First-principles data

compound & system & functional & remark & minimum energy thermochemically required for the reaction at 0 K [eV] \\
\hline
gas-phase ion-pair formation e⁻ + NbF4(NHMe) → NbF3(NHMe)⁺ + F⁻ + e⁻ & - & B2GP-PLYP-D3(BJ)//ωB97X-D3(BJ) & not checked against measurements & 9.11 \\
appearance of Cl⁺ from gaseous CoCl2Br under electron impact (co-products: CoClBr + 2 e⁻) & - & r²SCAN-D4//ωB97X-D3(BJ) & not checked against measurements & 15.60 \\
gas-phase dissociative electron attachment e⁻ + SiMe2(vinyl) → SiMe2 + C2H3⁻ & - & ωB97M-V//ωB97X-D3(BJ) & not checked against measurements & 2.29 \\
gas-phase dissociative electron attachment e⁻ + Ni(OMe)2 → Ni(OMe) + OCH3⁻ & - & B2GP-PLYP-D3(BJ)//ωB97X-D3(BJ) & not checked against measurements; spin-contaminated; an electronic state is unsure & 2.50 \\
gas-phase ion-pair formation e⁻ + B(vinyl)2 → B(vinyl)⁺ + C2H3⁻ + e⁻ & - & PBE0-D3(BJ)//ωB97X-D3(BJ) & not checked against measurements & 12.17 \\
appearance of H⁺ from gaseous SiH2FI under electron impact (co-products: SiHFI + 2 e⁻) & - & r²SCAN-D4//ωB97X-D3(BJ) & not checked against measurements & 17.27 \\
the gas-phase dissociative ionization e⁻ + InCl3(OH2) → InCl3⁺ + H2O + 2 e⁻ & - & r²SCAN-D4//ωB97X-D3(BJ) & not checked against measurements & 11.60 \\
the gas-phase dissociative electron attachment e⁻ + Mo(CO)5(CNMe) → Mo(CO)5 + CNMe⁻ (as loosely held pieces) & CNMe: methyl isocyanide & ωB97M-V//ωB97X-D3(BJ) & not checked against measurements & 2.00 \\
electron-induced heterolytic dissociation IrF3(NH2) → IrF3⁻ + NH2⁺ in the gas phase & - & r²SCAN-D4//ωB97X-D3(BJ) & not checked against measurements; a ground state's spin is unsure & 11.67 \\
formation of the RuO2⁺/O⁻ ion pair in electron collisions with free RuO3 molecules & - & B2GP-PLYP-D3(BJ)//ωB97X-D3(BJ) & not checked against measurements & 13.51 \\
gas-phase ion-pair formation e⁻ + LaCl2(NEtMe) → LaCl2⁻ + NEtMe⁺ (rearranged) + e⁻ & - & PBE0-D3(BJ)//ωB97X-D3(BJ) & not checked against measurements & 7.81 \\
the gas-phase dissociative electron attachment e⁻ + GeCl2I2 → GeClI2⁻ + Cl & - & r²SCAN-D4//ωB97X-D3(BJ) & not checked against measurements & -0.19 \\
ion-pair production in the gas phase (e + SiCl(OSiH3) → SiCl⁺ + SiH3O⁻ + e) & - & B2GP-PLYP-D3(BJ)//ωB97X-D3(BJ) & not checked against measurements & 9.60 \\
appearance of F⁺ from gaseous CH2FCH2 under electron impact (co-products: C2H4 + 2 e⁻) & parent molecule: 2-fluoroethyl radical & ωB97M-V//ωB97X-D3(BJ) & not checked against measurements & 19.45 \\
dissociative electron attachment to gas-phase C4H2 yielding C2H⁻ + C2H & parent molecule: butadiyne & ωB97M-V//ωB97X-D3(BJ) & not checked against measurements & 4.07 \\
the gas-phase dissociative electron attachment e⁻ + SiMe2(OSiMe3)2 → (CH3)3SiOSi(CH3)OSi(CH3)3 + CH3⁻ & parent molecule: octamethyltrisiloxane & r²SCAN-D4//ωB97X-D3(BJ) & not checked against measurements & 3.86 \\
gas-phase DEA channel Mo(CO)2(PH3) + e⁻ → Mo(CO)(PH3)⁻ (rearranged) + CO & - & ωB97M-V//ωB97X-D3(BJ) & not checked against measurements & 0.09 \\
gas-phase dissociative electron attachment e⁻ + SiF2(NHMe) → SiF2⁻ + NHMe & - & B2GP-PLYP-D3(BJ)//ωB97X-D3(BJ) & not checked against measurements & 2.06 \\
gas-phase ion-pair formation e⁻ + InH(OtBu) → InH⁻ + OtBu⁺ (rearranged) + e⁻ & - & ωB97M-V//ωB97X-D3(BJ) & not checked against measurements & 7.47 \\
gas-phase dissociative electron attachment e⁻ + AlH3(SMe2) → AlH2(SMe2)⁻ + H & - & CCSD(T)//ωB97X-D3(BJ) & not checked against measurements & 3.03 \\
gas-phase dissociative electron attachment e⁻ + AlH(NMe2) → AlH⁻ + NMe2 & - & B2GP-PLYP-D3(BJ)//ωB97X-D3(BJ) & not checked against measurements & 2.44 \\
gas-phase dissociative ionization e⁻ + InH(OEt) → InH + OEt⁺ (rearranged) + 2 e⁻ & - & ωB97M-V//ωB97X-D3(BJ) & not checked against measurements & 8.03 \\
dissociative electron attachment to gas-phase Y(NH2) giving NH2⁻ and Y & - & PBE0-D3(BJ)//ωB97X-D3(BJ) & not checked against measurements; an atom's spin-orbit lowering may be too small & 3.60 \\
gas-phase reaction e + Mo(CO)3(PF3) → PF3⁺ + Mo(CO)3 + 2e & - & B2GP-PLYP-D3(BJ)//ωB97X-D3(BJ) & not checked against measurements & 12.81 \\